Computed values

When Bi2SbSe4 (space group C2/m, monoclinic) is calculated with r2SCAN+rVV10, the quadrupole coupling size (Sb) is 357 MHz and the highest NQR line (Sb) is 107 MHz.

We ran r2SCAN+rVV10 on Ba8GeN2 (space group C2/m) and found that its quadrupole coupling size (N) is 0.269 MHz and its highest NQR line (N) is 0.240 MHz.

We ran r2SCAN+rVV10 on ILaN2Th (space group P2_1/m, monoclinic) and found that its quadrupole coupling size (Th) is 3394 MHz, its highest NQR line (Th) is 1017 MHz, its field gradient Vzz (I) is 6.17 ×10²¹ V/m², its field gradient's asymmetry (I) is 0.60, its quadrupole coupling size (I) is 103 MHz and its highest NQR line (I) is 29.0 MHz.

We ran r2SCAN+rVV10 on the holmium palladium antimonide Ho5PdSb2 (space group Pnma, orthorhombic) and found that its quadrupole coupling size (Sb) is 73.3 MHz and its highest NQR line (Sb) is 20.0 MHz.

We ran r2SCAN+rVV10 on Ba8BiI4Sb3 (space group R-3m, rhombohedral) and found that its quadrupole coupling size (Sb) is 67.8 MHz and its highest NQR line (Sb) is 20.3 MHz.

When Na3CoGa3O8 (space group R-3m) is calculated with r2SCAN+U, the quadrupole coupling size (Co) is 144 MHz, the highest NQR line (Co) is 30.9 MHz, the field gradient Vzz (Ga) is 3.55 ×10²¹ V/m², the field gradient's asymmetry (Ga) is 0.08, the quadrupole coupling size (Ga) is 14.7 MHz and the highest NQR line (Ga) is 7.35 MHz.

We ran DFT-r2SCAN on the cobalt gallium germanide Co3Ga2Ge2 (space group Immm, orthorhombic) and found that its quadrupole coupling size (Ge) is 43.0 MHz and its highest NQR line (Ge) is 6.68 MHz.

When the scandium palladium germanide ScPd6Ge (space group Amm2, orthorhombic) is calculated with DFT-r2SCAN, the quadrupole coupling size (Ge) is 19.2 MHz and the highest NQR line (Ge) is 3.11 MHz.

We ran DFT-r2SCAN on the barium indium gallium germanide Ba3In2Ga2Ge4 (space group P-3m1, trigonal) and found that its quadrupole coupling size (Ga) is 3.84 MHz and its highest NQR line (Ga) is 1.92 MHz.

When Ba2Ga7Ge (space group P-4m2) is calculated with DFT-r2SCAN, the quadrupole coupling size (Ge) is 51.3 MHz and the highest NQR line (Ge) is 8.55 MHz.

When AgHfSSe2Tl (space group P2_1/m, monoclinic) is calculated with r2SCAN+rVV10, the quadrupole coupling size (Hf) is 722 MHz, the highest NQR line (Hf) is 145 MHz, the field gradient Vzz (S) is -1.44 ×10²¹ V/m², the field gradient's asymmetry (S) is 0.71, the quadrupole coupling size (S) is 2.41 MHz and the highest NQR line (S) is 1.30 MHz.

When the Ti-Co-Ga compound TiCo2Ga5 (space group I4/mmm, tetragonal) is calculated with DFT-r2SCAN, the quadrupole coupling size (Co) is 6.10 MHz and the highest NQR line (Co) is 1.31 MHz.

When the calcium cobalt boride CaCoB4 (space group Pbam, orthorhombic) is calculated with DFT-r2SCAN, the quadrupole coupling size (Co) is 91.7 MHz and the highest NQR line (Co) is 19.6 MHz.

We ran r2SCAN+rVV10 on the strontium europium silver antimonide SrEuAg2Sb2 (space group P-3m1, trigonal) and found that its quadrupole coupling size (Eu) is 25.6 MHz, its highest NQR line (Eu) is 7.68 MHz, its field gradient Vzz (Ag) is 14.9 ×10²¹ V/m², its field gradient's asymmetry (Ag) is 0.00, its field gradient Vzz (Sb) is -13.5 ×10²¹ V/m² and its field gradient's asymmetry (Sb) is 0.00.

We ran r2SCAN+rVV10 on the Li-Sr-Mg-Bi compound Li2Sr3Mg2Bi4 (space group P-3m1, trigonal) and found that its quadrupole coupling size (Mg) is 0.255 MHz and its highest NQR line (Mg) is 0.077 MHz.

When the sodium copper chloride NaCuCl3 (space group P-1, triclinic) is calculated with r2SCAN+U+rVV10, the quadrupole coupling size (Cu) is 67.8 MHz and the highest NQR line (Cu) is 33.9 MHz.